r²SCAN gives Ni2Pt8Au (C2/m) a density of states at the Fermi energy including spin-orbit interaction of 0.87 per eV per atom.

r²SCAN predicts that Pd2Pt3Zn2 (C2/m) has a hyperbolic spectral bandwidth Δ(ħω) of 0.00 eV and an average interband dielectric loss factor ε″ over the 800–2500 nm band of 59.

r²SCAN predicts that Zr2Ti2GeSi (P4mm) has a site-projected magnetic moment of Ti of 0.68 Bohr magnetons.

r²SCAN gives Hf3PdPt12 (P4/mmm) a formation energy from the elements of -0.88 eV atom⁻¹.

r2SCAN+rVV10 predicts that Ca2PbHgCl8 (P2/m) has a convex hull distance ΔE_hull of 47 meV per atom, an atomization energy per atom of 3.50 eV atom⁻¹, a density ρ of 3.83 g/cc and a formation energy E_f calculated with spin–orbit coupling (SOC) of -1.904 eV atom⁻¹.

HSE06 predicts that Ba6BiP3 (P21/m) has a calculated E_gap of 0.97 eV.

r²SCAN gives NaPb2IO6 (Fm-3m) a m*_DOS (electrons) of 0.86 m_0, an effective density of states for electrons at room temperature of 2e+19 cm⁻³, an energy of the next conduction band above the lowest one of 1.34 eV, an effective mass of a hole (m*_h) of 2.2 m_0, a density-of-states mass m_d* for holes of 9.0 m_0 and a 300 K effective density of valence-band states N_V of 6.8e+20 cm⁻³.

r²SCAN gives CaAu9Bi2 (P63/mmc) a formation energy from the elements of -0.20 eV atom⁻¹.

r2SCAN+rVV10 gives Er4O3Br4 (Pmm2) a density-of-states mass m_d* for holes of 4.3 m_0 and a 300 K effective density of valence-band states N_V of 2.2e+20 cm⁻³.

r2SCAN+rVV10 predicts that La4Bi3Se (P2/c) has a ρλ along the worst axis of 36.8 ×10⁻¹⁶ Ω m².

r2SCAN+rVV10 gives AuGe3Te4 (Amm2) a hyperbolic spectral bandwidth Δ(ħω) of 0.00 eV and an average interband dielectric loss factor ε″ over the 800–2500 nm band of 72.

r²SCAN gives Co6Zn2CN (P4/mmm) an average partial charge on cobalt by Bader partitioning of 0.33 e, an average partial charge on zinc by Bader partitioning of 0.28 e, an average partial charge on carbon by Bader partitioning of -1.19 e and an average partial charge on nitrogen by Bader partitioning of -1.37 e.